HfO2 in Pca21, Sc on Hf's site next to interstitial H, charge -1, spin 1/2, about C1 symmetry, nucleus: O with 4 Hf at 2.11 to 2.27 Å, 2.7 Å from the atom with the most spin by PBEsol on HSE06 geometries (remark: this charge is never the stable one; the electron may be partly the host's own) -> isotropic ¹⁷O hyperfine coupling a -15.7 MHz, axial ¹⁷O hyperfine coupling b (A∥ = a + 2b) -7.52 MHz, net spin on the atom (in its Voronoi cell) 0.070 electrons